Computed values

Q: What does r2SCAN give for K3PuO4(OH)2·2H2O in P21/c?
A: The elastic tensor component C46 is 1.8 GPa.

Task: estimate the r2SCAN+rVV10 result for C5H10Cl2CuN4 in P-1.
Answer: elastic tensor component C45 1.4 GPa, elastic tensor component C46 -1.0 GPa and elastic tensor component C56 0.8 GPa